Ir$_2$MnGa (P4/mmm); optB86b-vdW; magnetization M 1.04 Bohr magnetons per atom
In$_2$SnGeAs$_2$ (P1); HSE12; theoretical bandgap energy 0.00 eV
Mg$_4$SSe$_3$ (I$\bar{4}$2m); DFT (r2SCAN); cell volume per atom 25.3 Å³/atom
TaW$_2$Mo (Immm); DFT (r2SCAN); formation energy from the elements -0.12 eV per atom